Calculated properties

When the gas-phase formation of IrCl(CO)₄ and SiH₃Cl from IrH(CO)₄ and SiH₂Cl₂ via ligand exchange is calculated with ωB97X-D3(BJ), the reaction entropy at 298 K and 1 bar is -2.5 J/(mol K) and the zero-point contribution to the reaction enthalpy is -3.4 kJ/mol.
We ran optB88-vdW//r2SCAN+rVV10 on the reaction MoO2Cl2 → MoO2Cl2* (between the inhibitors) at a full inhibitor layer of bis(dimethylamino)dimethylsilane (bound by SiMe2(NMe2)2 → SiC6H17N2* + ½ H2; 1.9 per nm²) on clean ruthenium (0001) surface (1.57 nm² periodic slab model) (remark: not checked against measurements; the inhibitors move aside, over an unknown barrier) and found that its reaction energy (from the separated reactants to the adsorbed products) is -2.41 eV.
When O₂ adsorbed on the hydroxylated monoclinic ZrO₂ (-111) surface (4.5 bridging OH/nm²) (0.75 intact molecules per nm²) is calculated with RPBE-D3//r2SCAN+rVV10 (remark: not checked against measurements), the adsorption energy (negative if bound) is -0.10 eV.
We ran r2SCAN+rVV10//rev-vdW-DF2 on the reaction Al(Cp)* → Al* + (Cp)* on Al-terminated γ-TiAl(110) (remark: this method puts whole depositions too far uphill; the slab's lower magnetic state isn't used) and found that its reaction energy (each species adsorbed separately) is 1.09 eV.
When a C atom (bonded to H, N and C; one of 2 alike) of gaseous 1,4-di-tert-butyl-1,4-diazabutadiene (tBu-dad) (isolated-molecule calculation) is calculated with r2SCAN on r2SCAN+rVV10 geometries, the Bader charge of C (ground state) is 0.71 e and the Bader charge of C (with the core hole, counting its charge) is -0.57 e.
We ran scalar-relativistic r2SCAN on the He + Zn system (two neutral atoms in free space) (lowest-energy state found, separate α and β spatial orbitals) and found that its net number of unpaired spins (2 Å apart) is 0.00, its net number of unpaired spins (2.2 Å apart) is 0.00, its net number of unpaired spins (2.4 Å apart) is 0.00, its net number of unpaired spins (2.6 Å apart) is 0.00, its net number of unpaired spins (2.8 Å apart) is 0.00 and its net number of unpaired spins (3 Å apart) is 0.00.
When the reaction Ir(EtCp)* → Ir* + (EtCp)* on Si-terminated IrSi(011) (axes b < a < c) is calculated with harmonic transition-state theory on rev-vdW-DF2 (remark: this method missed its lab check on barriers; DFT didn't follow the whole path), the log10 of the forward rate constant in s⁻¹ (200 °C) is -15.8, the log10 of the forward rate constant in s⁻¹ (300 °C) is -10.9, the log10 of the forward rate constant in s⁻¹ (400 °C) is -7.5 and the log10 of the backward rate constant in s⁻¹ (300 °C, per site at unit coverages) is 1.1.
We ran rev-vdW-DF2//r2SCAN+rVV10 on EtCOOH adsorbed on amorphous SiO2 with 4.1 OH per nm² (0.69 intact molecules per nm²) (remark: the same calculation in r2SCAN+rVV10 missed its lab check; one small patch, and a learned potential made the glass; the surface is metastable, as it has a lower form) and found that its adsorption energy (negative if bound) is -1.11 eV.
When the N dopant at the O site of amorphous Ga-Zn-O with cation ratio Ga:Zn = 1:1 (parent site O, CN = 4: Ga 1.83 Å, Zn 1.97 Å, Zn 2.07 Å, Zn 2.31 Å, Fermi level: CBM, references: ½N₂, ½O₂) is calculated with HISS (remark: a learned potential made the glass; not checked against measurements, and a related check on crystals missed; a single hole may be bound too weakly; one site in one model), the formation energy (charge 0) is 4.87 eV.
We ran r2SCAN+rVV10//rev-vdW-DF2 on the reaction Ir(acac)(CO)2* → Ir(CH3C(O)CHC(CH2)O)(CO)2* + H* on Al/Ir-terminated IrAl(110) (acac: acetylacetonate) (remark: this method puts whole depositions too far uphill) and found that its reaction energy (each species adsorbed separately) is -0.60 eV.
We ran RPBE//r2SCAN+rVV10 on the reaction GeH4(g) + Cl* → GeH3* + HCl(g) (exchange with a surface group; the two bonds swap partners) at a surface Ge atom next to Si on Cl-covered Si(001)-2×1 (2.36 nm² cell) (remark: not checked against measurements; includes a rearrangement after desorption) and found that its overall barrier (largest rise from any state to a later one, desorption included) is 2.25 eV.
We ran LAK on r2SCAN geometries on a Zn atom (bonded to 5 O; 3.77 Å from the defect) at interstitial H (charge +1; as a hydroxyl; nearest metals In at 2.5 Å, Ga at 2.7 Å, In at 2.7 Å, In at 2.9 Å and Ga at 2.9 Å) in amorphous In-Ga-Zn oxide (In:Ga:Zn = 2:1:2) (remark: such values missed their lab check; a learned potential made the glass) and found that its quadrupole coupling C_Q of ⁶⁷Zn is 27.0 MHz.
We ran r²SCAN on the Rh(111) (A1)/IrAl(110) (CsCl prototype) heterojunction (stacking listed from the bottom, 10:5 coincidence supercell, up to 2.7% strain, close-packed rows aligned) (remark: this method missed its lab check; an idealized interface; it has moments that may be an artifact) and found that its work of adhesion (between the lower Rh and the upper IrAl) is 3.99 J/m².
When the gas-phase dissociative ionization e⁻ + Ir(hfac)(C2H4)2 → Ir(C2H4)2⁺ + hfac + 2 e⁻ (hfac: hexafluoroacetylacetonato) is calculated with ωB97M-V//ωB97X-D3(BJ) (remark: not checked against measurements; a ground state's spin is unsure), the thermochemical threshold energy at 0 K is 11.59 eV.
When an O atom (bonded to 2 In and 2 Zn; 3.28 Å from the defect) at an O vacancy holding one H (charge -1; as H on metal; the missing O was bonded to 3 In and 1 Ga; nearest metals Zn at 1.4 Å, In at 1.8 Å, In at 2.3 Å, Ga at 3.0 Å and Ga at 3.5 Å) in low-density amorphous InGaZnO₄ (5.53 g/cm³) is calculated with HSE06 on r2SCAN geometries (remark: such values missed their lab check; a learned potential made the glass; metals trap two of the electrons, and in HSE06 such forms are almost never as stable as charge +1; includes a lasting rearrangement of the glass), the quadrupole coupling C_Q of ¹⁷O is 2.88 MHz.
When a (001) slab in vacuum with 7 cation layers cleaved from bulk α-PbO₂-type TiO₂ (space group Pbcn) (4.5 x 5.5 x 4.9 Å reference cell for hkl, uncovered surfaces) is calculated with one-shot HSE06 on r2SCAN+rVV10 orbitals and geometries (remark: this method missed its lab check; the k-mesh can miss a band edge), the ionisation energy (from the bulk band edge, mean of both faces) is 8.09 eV.
When the gas-phase ion-pair dissociation e⁻ + OsOF₂ → OsF₂⁺ + O⁻ + e⁻ is calculated with PBE0-D3(BJ)//ωB97X-D3(BJ) (remark: not checked against measurements), the thermochemical threshold energy at 0 K is 13.86 eV.
We ran RPBE on Zn on Al's site in theta-CuAl2 (space group I4/mcm) (remark: not checked against measurements) and found that its lowest principal value of the elastic dipole (positive if it expands the crystal) is -1.0 eV, its middle principal value of the elastic dipole (positive if it expands the crystal) is 0.0 eV and its highest principal value of the elastic dipole (positive if it expands the crystal) is 0.8 eV.
We ran r2SCAN ΔSCF on r2SCAN+rVV10 geometries on a Cl atom (bonded to Si) of intact adsorbed SiH3Cl on adsorbate-free Cu(111) (areal coverage of 1.14 per square nanometer) (remark: not checked against measurements; at best metastable, as a reacted form is lower) and found that its core-level Cl 2p3/2 binding-energy shift (relative to Cl bonded to Si in gaseous SiH3Cl, after adding the adsorbate-free surface's work function) is -2.27 eV, its initial-state part of the Cl 2p3/2 shift (relative to Cl bonded to Si in gaseous SiH3Cl, after adding the adsorbate-free surface's work function) is 0.60 eV and its final-state (screening) part of the Cl 2p3/2 shift (relative to Cl bonded to Si in gaseous SiH3Cl, after adding the adsorbate-free surface's work function) is -2.87 eV.
When a vacancy on the Al sublattice at a superlattice intrinsic stacking fault on the (111) plane in scandium trialuminide (space group Pm-3m) (R = 1/3[-1-12]) is calculated with PBEsol on r2SCAN geometries (remark: not checked against measurements; the reference site may not be converged), the segregation energy (on the site nearest the fault plane, negative if bound) is -0.224 eV.
When HfCl4 adsorbed on a full inhibitor layer of butyltrihydroxysilane (bound by Si(nBu)(OH)3 + NH2* → SiC4H11O3* + NH3; 3.4 per nm²), less one molecule per cell, on amorphous Si3N4 with 4.3 NH2 and 4.3 NH per nm² (1.16 nm² cell) is calculated with transition-state theory on rev-vdW-DF2//r2SCAN+rVV10 (remark: not checked against measurements; one patch of a glass that a learned potential made; the reference layer relaxed to a lower form; the slab has a lower form; with estimated vibrations), the Arrhenius activation energy of molecular desorption (250 °C) is 1.48 eV, the log10 of the rate constant of molecular desorption in s⁻¹ (150 °C) is 1.2, the log10 of the rate constant of molecular desorption in s⁻¹ (250 °C) is 4.6 and the log10 of the rate constant of molecular desorption in s⁻¹ (350 °C) is 6.9.
We ran PBEsol on r2SCAN geometries on solute Co atoms in Ta₄N₅ (space group I4/m) (Δμi ≤ 0 and vacancy E_f ≥ 0 as the only bounds on the rich limits, no limits from other compounds) (remark: not checked against measurements; this route is in doubt) and found that its equilibrium activation energy of diffusion as an interstitial, from its most stable site (Ta-rich) is 5.58 eV and its equilibrium activation energy of diffusion as an interstitial, from its most stable site (N-rich) is 5.93 eV.
When an In atom (with a share of the trapped electrons; neighbours O at 2.20, 2.28 and 2.34 Å; nearest metal Ga at 3.21 Å; 1.92 Å from the defect) at an O vacancy (charge 0; the missing O was bonded to 2 In, 1 Ga and 1 Zn; nearest metals In at 1.9 Å, In at 2.2 Å, Ga at 2.4 Å, Zn at 3.0 Å and Zn at 3.4 Å) in amorphous In-Ga-Zn-O (In:Ga:Zn = 2:1:3) is calculated with r²SCAN (remark: a learned potential made the glass; includes a lasting rearrangement of the glass), the gain of s electrons in the atom's sphere (relative to the same atom without the defect) is 0.26.
We ran r2SCAN with HSE06 band edges on a Li interstitial defect (Liᵢ) in gallium arsenide (remark: a lower state may be missing) and found that its highest stable charge is 1 e and its lowest stable charge is 0.00 e.